Simulation summary

With r2SCAN, we obtain for Fe on Ga's site with added H near the interface of Si3N4 on the polar faces of GaN (3.2 Å deep in GaN, interface 1, Ga-face (0001) GaN/Si3N4) (remark: one site in one model; not checked against measurements) a binding energy relative to an isolated H atom (positive if bound) with the Fermi level at the valence band maximum of GaN of 3.13 eV.
With HSE06, we obtain for Ti on Ga's site with added H near the interface of amorphous Al2O3 on β-Ga2O3(-201) (depth 2.3 Å in β-Ga2O3 (from interface 1)) (remark: one site in one model; its depth differs with its charge; not checked against measurements) an Eb(H) at constant q = +1 (vs. free H atom, Eb > 0 means bound) of 1.89 eV, an Eb(H) at constant q = 0 (vs. free H atom, Eb > 0 means bound) of 0.61 eV, a binding energy (positive if bound) relative to a free H atom (Fermi level at the VBM of β-Ga2O3) of 5.25 eV, a binding energy (positive if bound) relative to a free H atom (Fermi level at mid-gap of β-Ga2O3) of 3.15 eV and a binding energy (positive if bound) relative to a free H atom (Fermi level at the CBM of β-Ga2O3) of 1.24 eV.
Calculations on C on Si's site with added H near the interface of nitrided SiO2 on the polar faces of 4H-SiC (0.7 Å into the 4H-SiC from interface 1, the Si face, (0001), of 4H-SiC against nitrided SiO2) with HSE06 (remark: one site in one model; the passivant doesn't stay bonded at the defect; not checked against measurements) yield an Eb(H) at constant q = +1 (vs. free H atom, Eb > 0 means bound) of 4.08 eV, an Eb(H) at constant q = 0 (vs. free H atom, Eb > 0 means bound) of 2.90 eV, a H binding energy EB w.r.t. the free atom in the p-type limit (EF at the VBM of 4H-SiC, positive means bound) of 4.08 eV and an Eb vs. free H atom (EF = Ev + Eg/2 in 4H-SiC, > 0 if bound) of 2.90 eV.
Calculations on an O vacancy with added H near the interface of amorphous HfO2 on amorphous Al2O3 (5.0 Å into the amorphous Al2O3 from interface 1) with HSE06 (remark: one site in one model; not checked against measurements) yield an Eb(H) at constant q = 0 (vs. free H atom, Eb > 0 means bound) of 1.90 eV and a binding energy with respect to atomic H (positive = exothermic binding) at EF = EC of amorphous HfO2 of 3.00 eV.
Calculations on Sn substituting for Ga, with H added, near the a-Al2O3/a-InGaZnO4 interface (in the amorphous InGaZnO4, 2.5 Å away from interface 2) with HSE06 (remark: one site in one model; includes a wider rearrangement of the stack; not checked against measurements) yield an Eb(H) at constant q = +1 (vs. free H atom, Eb > 0 means bound) of 1.30 eV.
With HISS, we obtain for an N vacancy with added H near the interface of Si3N4 on Si(001) (0.3 Å into the amorphous Si3N4 from interface 1) (remark: one site in one model; the defect moves or rebonds away from this site; includes a wider rearrangement of the stack; its depth differs with its charge; not checked against measurements) a H binding energy with respect to the isolated atom, Fermi energy at the conduction-band edge of Si (positive if binding is favourable) of 1.83 eV.
With HISS, we obtain for a •N≡Si2Ga dangling bond with an added H, near the interface of Si3N4 on polar-face Al0.25Ga0.75N (a-Si3N4, 1.3 Å from interface 1 on metal-polar Al0.25Ga0.75N(0001)) (remark: one site in one model; a lower structure may be missing; a form with H as a separate proton is probably lower; not checked against measurements) a binding energy relative to an isolated H atom (positive if bound) with the Fermi level at the valence band maximum of Al0.25Ga0.75N of 3.14 eV.
With HISS, we obtain for an In vacancy with added H near the interface of amorphous HfO2 on amorphous In2O3 (0.8 Å into the amorphous In2O3 from interface 1) (remark: one site in one model; the carrier is trapped on other atoms nearby; not checked against measurements) an Eb(H) at constant q = 0 (vs. free H atom, Eb > 0 means bound) of 5.13 eV.
Calculations on Sn substituting for In, with H added, near the a-HfO2/a-In3GaZn2O8 interface (in the amorphous In3GaZn2O8, 1.5 Å away from interface 1) with r2SCAN (remark: one site in one model; its depth differs with its charge; not checked against measurements) yield an Eb(H) at constant q = +1 (vs. free H atom, Eb > 0 means bound) of 2.32 eV.
Calculations on O vacancy with added H near the amorphous HfO2/amorphous SiO2 interface (in the amorphous SiO2, 1.5 Å away from interface 1) with HISS (remark: one site in one model; not checked against measurements) yield an Eb(H) at constant q = +1 (vs. free H atom, Eb > 0 means bound) of 4.12 eV, an Eb(H) at constant q = 0 (vs. free H atom, Eb > 0 means bound) of 2.25 eV and a detachment energy of hydrogen as a free atom when the Fermi level lies at midgap of amorphous HfO2 of 2.83 eV.
With HISS, we obtain for C on O's site with added H near the interface of amorphous Al2O3 on amorphous InGa3Zn2O8 (1.0 Å into the amorphous InGa3Zn2O8 from interface 1) (remark: one site in one model; includes a wider rearrangement of the stack; an unsure charge correction; the passivant doesn't stay bonded at the defect; its depth differs with its charge; not checked against measurements) an Eb(H) at constant q = +6 (vs. free H atom, Eb > 0 means bound) of 1.05 eV, a H binding energy with EF at the valence band edge of a-InGa3Zn2O8 (free-atom reference, positive = bound) of 6.33 eV and a detachment energy of hydrogen as a free atom when the Fermi level lies at midgap of amorphous InGa3Zn2O8 of 4.42 eV.
Calculations on N on Si's site with added H near the interface of SiO2 on Si(001) (model 3) (7.3 Å into the Si from interface 1) with HSE06 (remark: one site in one model; not checked against measurements) yield an Eb(H) at constant q = +1 (vs. free H atom, Eb > 0 means bound) of 2.27 eV.